Formula	Symmetry	Case	Theory	50% quantile of the κL-weighted phonon frequency distribution for a 100 nm grain size [cm-1]	90% quantile of the κL-weighted phonon frequency distribution for a 100 nm grain size [cm-1]
WCaBa2O6	#87	temp. 300 K	DFT-r2SCAN	111	363
Rb6O2Se	#157	temp. 300 K	r²SCAN+rVV10	28	85
Sr3CoScO6	R-3c	at 300 K	r²SCAN+U	123	334
half-Heusler CoTiAs	-	temp. 600 K	DFT-r2SCAN	146	237
Ga2MnSe4	#121	temp. 600 K	DFT-r2SCAN	48	94
SrBa2B2S6	#12	temp. 300 K	r²SCAN+rVV10	40	150
MoInMg2O6	#1	temp. 300 K	r²SCAN+U	85	234
Sc2SrF8	#12	temp. 300 K	DFT-r2SCAN	99	310